LiBSe3 [P-1] / r2SCAN / ΔE_hull: 54 meV atom⁻¹ / cohesive energy (E_coh): 3.57 eV/atom / D_calc: 3.60 g/cc
La6US12 [R-3] / r2SCAN+rVV10 / ΔE_hull: 77 meV atom⁻¹ / cohesive energy (E_coh): 5.85 eV/atom / D_calc: 4.66 g/cc / SOC-corrected formation energy: -2.269 eV/atom